We ran EV93 on a nanosheet of W2Mo3S6Se4 (Cm, #8) (1 layer thick) and found that its valence band maximum below the vacuum level is 5.16 eV.
When vanadium at the platinum position (next to 3 Se and 3 Te) in a sheet of Pt3Se4Te2 (1 in every 9 substituted) is calculated with PBEsol+SOC (remark: doubtful), the valence band maximum below the vacuum level is 4.72 eV.
We ran HSE06 on a (010)-oriented surface of CaLaAgSe3 (P21/m, #11) (8.3 Å thick film) and found that its valence band maximum below the vacuum level is 6.35 eV.
When a (010)-oriented surface of TlCNS (Pbcm, #57) (16.7 Å thick film) is calculated with PBEsol, the valence band maximum below the vacuum level is 5.57 eV.
When the (100) surface of LiBaGaP2 (C2/m) (16.2 Å film) is calculated with r2SCAN, the valence band maximum below the vacuum level is 3.29 eV.
When a (110)-oriented surface of MgCdTe2 (Pmc21, #26) (4.0 Å thick film) is calculated with PBEsol, the valence band maximum below the vacuum level is 5.56 eV.
When a sheet of CaCdI4 (C2/m) (1 layer) is calculated with rVV10, the valence band maximum below the vacuum level is 6.62 eV.
We ran HSE06 on a (100)-oriented surface of Sr2CuFeO3S (P4/nmm, #129) (5.8 Å thick film) and found that its valence band maximum below the vacuum level is 3.53 eV.